First-principles data

According to r²SCAN, Pd2InBi (space group P4/mmm, #123) has a wavelength of the dip in R(λ) of 690 nm and a R at the reflectance dip of 55 %. According to r²SCAN, MnPdAs (space group P-62m, #189) has a wavelength of the dip in R(λ) of 480 nm and a R at the reflectance dip of 41 %.